First-principles data

At the r²SCAN level, Sc2Si2O7 (space group P-1) shows an incompressibility of 102 GPa.
According to r²SCAN, Na8Tl7PbNi8F48 (space group P3) has an incompressibility of 42 GPa.